r²SCAN gives the (101) surface of Cs2PoCl2Br4 in I4/mmm (12.5 Å film) an E$_{vac}$ − E$_{CBM}$ of 3.49 eV.

HISS gives the (11$\bar{2}$0) face of BiSF in No. 186 (film thickness 4.0 Å) an E$_{vac}$ − E$_{CBM}$ of 2.97 eV.

GGA-PBEsol gives the (1 0 0) face of Sr$_{4}$SbTe$_{2}$Cl in No. 139 (film thickness 6.5 Å) an E$_{vac}$ − E$_{CBM}$ of 2.58 eV.

GGA-PBEsol predicts that the (11$\bar{2}$0) face of Pb$_{3}$SnO$_{6}$ in No. 148 (film thickness 11.9 Å) (remark: doubtful: this method may have relaxed the cell to another structure than the given one) has an E$_{vac}$ − E$_{CBM}$ of 4.71 eV.

r2SCAN+D3(BJ) predicts that a free-standing 2D crystal of YZnPS in No. 166 (1L) has an E$_{vac}$ − E$_{CBM}$ of 5.02 eV.

LDA gives a sheet of Sn2InSbSe5 in Cmc21 (1 layer) an E$_{vac}$ − E$_{CBM}$ of 3.99 eV.

GGA-PBEsol gives the (110) surface of SiGe in Fmmm (12.7 Å film, hydrogen-capped) an E$_{vac}$ − E$_{CBM}$ of 3.85 eV.

TASK predicts that the (11$\bar{2}$0) face of InAl$_{2}$NAs$_{2}$ in No. 156 (film thickness 5.8 Å) has an E$_{vac}$ − E$_{CBM}$ of 3.83 eV.

HSE predicts that the (010) surface of Ag2CdSiSeTe3 in Cm (8.8 Å film) has an E$_{vac}$ − E$_{CBM}$ of 4.16 eV.

LDA predicts that a sheet of MgMn2O8 in P-3m1 (2 layers) has an E$_{vac}$ − E$_{CBM}$ of 6.96 eV.

HSE gives the (100) surface of CsAc2F7 in Cmmm (3.9 Å film) an E$_{vac}$ − E$_{CBM}$ of 2.01 eV.

HSE12s predicts that the (1 0 0) face of MgAg$_{2}$GeO$_{4}$ in No. 82 (film thickness 10.0 Å) has an E$_{vac}$ − E$_{CBM}$ of 4.98 eV.

r²SCAN gives the (100) surface of Be3ZnO4 in I-42m (6.0 Å film) an E$_{vac}$ − E$_{CBM}$ of 6.18 eV.

HSE gives a free-standing 2D crystal of Bi$_{4}$Sb$_{2}$SeTe$_{8}$ an E$_{vac}$ − E$_{CBM}$ of 4.39 eV.

r2SCAN+D3(BJ) predicts that the (10-10) surface of Al2O3 in P63/mmc (10.5 Å film) has an E$_{vac}$ − E$_{CBM}$ of 3.17 eV. Measurements on Al2O3 (phase not stated) find an electron affinity of 1 eV.

HSEsol predicts that a free-standing 2D crystal of PoHgSe$_{2}$ in No. 12 (N = 3 layers) has an E$_{vac}$ − E$_{CBM}$ of 4.27 eV.